Calculated properties

Within DLPNO-CCSD(T)/CBS//B3LYP-D4 plus ωB97M-V/SMD solvation, the wet-etch step in which aqueous F⁻ breaks the Ge-O bond of the SiGe cluster model GeH2(SiH3)-OH (3 further explicit waters, etchant at 1 mol/L, associative path) (remark: this method missed its lab check; no saddle was found, so a constrained structure stands in for it) is found to have a free energy of the Ge–F bond-forming transition state TS1 relative to the isolated reactants at 25 °C of 47.9 kJ mol⁻¹ and a relative Gibbs energy of TS3 (Ge-O scission, 25 °C, separated reactants = 0) of 90.5 kJ mol⁻¹.

Within rev-vdW-DF2, the CH3CHNCH3* → CH3CNCH3* + H* step on the Si-terminated IrSi(011) slab (axes b < a < c) is found to have a C–H distance in the transition state, breaking bond of 1.53 Å, a magnitude of the imaginary frequency at the transition state in the rigid-slab approximation of 592 cm^-1, a net QTAIM charge on the adsorbate in the transition state of -0.65 e and a ZPVE correction to the forward barrier height of -0.14 eV.

Within r2SCAN on HSE06 geometries, an interstitial N atom paired with a substitutional Sb impurity in c-Si (charge +1, spin 1/2, about Cs symmetry, nucleus: Si with 1 N at 1.77 Å and 3 Si at 2.33 to 2.44 Å, 3.04 Å from the atom with the most spin) (remark: sensitive to the k-mesh; the isotropic part lacks core polarization) is found to have an isotropic HFCC of ²⁹Si of -54.9 MHz and a ²⁹Si anisotropic HFCC A_aniso (A∥ = A_iso + 2A_aniso) of -1.76 MHz.

F substituting for one Mo atom 0.7 Å beneath the stepped Mo(321) surface (F relaxes off the site) was studied in RPBE on rescaled rev-vdW-DF2 geometries (remark: the same calculation in rev-vdW-DF2 missed its lab check on pure metals; metastable, as the impurity lies lower away from the site), where its E_sub (F from HF(g) − ½H2(g), Mo to Mo(s)) equals 0.32 eV and its E_segr from a like site at 4.0 Å depth to this site (negative if exothermic) equals -3.73 eV.

the gas-phase dissociative ionization e⁻ + Zr(NMe2)2(OH)2 → Zr(NMe2)(OH)2 + NMe2⁺ + 2 e⁻ was studied in B2GP-PLYP-D3(BJ)//ωB97X-D3(BJ) (remark: not checked against measurements; a ground state's spin is unsure; the ion is taken intact, though it has a lower isomer), where its thermochemical threshold at 0 K equals 12.56 eV.

Within LC-ωPBE-D3(BJ)/SMD//B3LYP-D4, the aqueous cleavage of the Si-Si bond of SiH(OH)-SiH2 in the ring SiH(OH)(SiH2)3 (a cluster model of amorphous silicon) by F⁻ (3 further explicit waters, etchant at 1 mol/L, associative path) (remark: this method missed its lab check) is found to have a maximum Gibbs energy rise from the reactants or any minimum to a later transition state at 25 °C of 44.0 kJ mol⁻¹ and a decadic logarithm of the Eyring–Polanyi rate per bond in s⁻¹ at 25 °C with etchant at 1 mol dm⁻³ of 5.1.

Within a collision-limit estimate on CCSD(T)//PBE0-D3(BJ), the gas-phase reaction Fe(dmbd)(CO)3 → Fe(CO)3 + dmbd (dmbd: 2,3-dimethylbutadiene) (remark: not checked against measurements; a large T1 diagnostic) is found to have an upper-bound log10 k(p→∞) at 200 °C, with k in s⁻¹ of -14.7, an upper-bound log10 k(p→∞) at 300 °C, with k in s⁻¹ of -8.5 and an upper-bound log10 k(p→∞) at 400 °C, with k in s⁻¹ of -4.1.

An Al atom (in C2H6Al; bonded to 2 C, and to 2 O of the surface) of reacted AlMe3 (split into C2H6Al (on Hf and O) and CH3 (on Hf)) on bare m-HfO2(001) surface (coverage 0.95 per nm²) was studied in r2SCAN ΔSCF on r2SCAN+rVV10 geometries (remark: not checked against measurements; the surface is metastable, as it has a lower form; other products may be lower), where its core-level shift (CLS) of Al 2p3/2 relative to aluminum coordinated to 3 C in the free AlMe3 molecule equals -0.51 eV, its initial-state part of the Al 2p3/2 shift (relative to Al bonded to 3 C in gaseous AlMe3) equals 0.85 eV and its final-state (screening) part of the Al 2p3/2 shift (relative to Al bonded to 3 C in gaseous AlMe3) equals -1.36 eV.

Within transition-state theory on r2SCAN+rVV10, MoF6 adsorbed on bare C54-phase TiSi2(001) (1.57 nm² cell, gas at 10 Pa) (remark: not checked against measurements; a lower, reacted state exists; includes a rearrangement of the surface; the adsorbed molecule has a nearly broken bond; the slab has a lower form) is found to have a log10 θ_eq of the intact molecule at 250 °C, neglecting reactions of 0.0.

The reaction Si-CH3 + HCl → Si-Cl + CH4 of one molecule with one Si-CH3 bond in methylated silica glass (SiCOH) with three Si atoms per methyl group (simulation cell Si30C10O55H30) (at one 1.83 Å bond picked as typical, with the attacked Si bonded to 3 O and 1 C, and the leaving C to 3 H and 1 Si at angles of 110°, 110° and 112° to the bond) was studied in r2SCAN on r2SCAN+rVV10 geometries (remark: not checked against measurements; the glass is a bond-switching model), where its insertion energy of the intact molecule from the gas phase to a site beside the bond in the empty glass equals 0.14 eV.

Ru at the Σ9 (221)[1-10] symmetric tilt boundary in face-centred cubic Cu (substituting for Cu, 1.3 solute atoms per nm²) was studied in PBEsol + Landauer transport (remark: the same calculation in r2SCAN missed its lab check on pure metals' clean boundaries; the solute hardly binds there; the solute's site lies off the boundary plane; may not be converged), where its increase in resistance-area product over the clean boundary equals 0.176 fΩ m², its areal resistance equals 0.422 fΩ m², its mean electron reflection probability equals 32.5 % and its Landauer conductance per unit cross-sectional area equals 0.7695 ×10¹⁵ S/m².

Ti-doped monoclinic HfO2 (P21/c) with 6.25% of cation sites substituted (clamped to the polar phase's (001) plane at +3% biaxial strain, in its own lowest orientation, one quasi-random Hf30Ti2O64 cell) was studied in r2SCAN+rVV10 (remark: not checked against measurements), where its average clamped static dielectric constant equals 19.0, its static relative permittivity perpendicular to the film, strain fixed, long and twofold axes in-plane equals 21.4, its orientationally averaged ε_∞ equals 4.68, its smallest eigenvalue of the static ε_r tensor at zero strain change equals 15.6, its median principal value of the static relative permittivity tensor, constant strain equals 19.7 and its highest principal static relative permittivity at constant strain equals 21.6.